## Al1 Pd2 Sr1 [Pmmn, no. 59]
MACE-MPA-0 (machine-learned potential) results
energy of formation: -0.76 eV per atom

## As1 Ba2 Bi1 Cu2 [P-6m2, no. 187], 1 + 1 superlattice
PET-MAD-S 1.6 (machine-learned potential) results
energy of formation: -0.78 eV per atom

## Zn2SnGeAs4 [I-4], 1 + 1 superlattice
SCAN+rVV10 results
remark: doubtful: it includes the strain energy of another functional's geometry
energy of formation: -0.17 eV per atom

## Ga1 Mg1 Pt1 [P6_3/mmc, no. 194]
BEEF-vdW results
energy of formation: -0.66 eV per atom